DFT-r2SCAN run on Ba2SrS3, (100) film, about 11 Å thick ({110} on the underlying cubic axes) finished: electron affinity = 1.79 eV
HSEsol run on Ti4CoZn3 in P4/mmm, (110) surface, 6.4 Å film finished: density of states within about 0.2 eV of the Fermi level = 0.390 states/eV per atom, spin polarisation near the Fermi level = -45.06 %, largest spin moment on one atom = 1.884 μB